Formula & Symmetry & System & Method & Remark & Result \\
\hline
CaNiIn$_2$ & Cmcm, no. 63 & (001) slab, film thickness 15.0 Å & MACE-MPA-0 (machine-learned potential) & - & surface energy 0.93 J/m2 \\
InBiS$_2$ & C2/m, no. 12 & (010) slab, film thickness 7.4 Å & DFT (LDA) & - & electron affinity 4.74 eV \\
HfZn$_3$Al$_2$Ga & C2/m, no. 12 & - & DFT-PBEsol & - & volume 17.5 Å³/atom \\
BaAu$_2$GaGe & P4/nmm, no. 129 & - & PET-OMat-S (machine-learned potential) & - & lowest optical phonon at the zone centre (negative if imaginary) 23.43 cm⁻¹ \\
InGa$_2$As$_2$Sb & Cm, no. 8 & (010) slab, film thickness 10.5 Å & optPBE-vdW & doubtful: it includes the strain energy of another functional's geometry & surface energy 0.57 J/m2 \\
TaRhZn$_2$ & Cmm2, no. 35 & - & PET-MAD-S 1.6 (machine-learned potential) & doubtful: it relaxed to a cell whose proportions differ from the given one's by over 8% & volume 14.8 Å³/atom \\
ScInSe$_2$ & R$\bar{3}$m, no. 166 & (11$\bar{2}$0) slab, film thickness 9.6 Å & MS2 & doubtful: it includes the strain energy of another functional's geometry & surface energy 0.64 J/m2 \\
ZnHfN$_2$ & P3m1, no. 156 & (11$\bar{2}$0) slab, film thickness 8.1 Å & DFT (r2SCAN) & - & ionization energy 4.52 eV \\
In$_4$Al$_3$GaS$_6$Se$_2$ & - & nanosheet & DFT (r2SCAN) & doubtful & ionization energy 6.55 eV \\
Be$_2$SnSiAs$_4$ & I$\bar{4}$, no. 82 & Mg substitutional on Be (site 2 of 2), 1 out of 10 & DFT-PBEsol & - & substitution energy -0.19 eV \\
Cr$_2$Fe$_5$ & I4/mmm, no. 139 & (101) slab, film thickness 8.4 Å & DFT-PBEsol & doubtful & work function 4.20 eV \\
InAlBSb$_3$ & Imm2, no. 44 & - & PET-OMAD-S (machine-learned potential) & - & bulk modulus 58 GPa \\